formula; symmetry; method; result
NaMgCuF6; P312, No. 149; vdW-DF-C09; lowest ω_opt(Γ) (< 0 if imaginary) 108.0 cm^-1
SrCdSSe; R3m, No. 160; r2SCAN+D3(BJ)-ATM; "lowest ω_opt(Γ) (< 0 if imaginary) 77.08 cm^-1; average high-frequency dielectric constant 5.993; mean long-wavelength refractive index 2.448; signed birefringence (nε − nω) -0.074"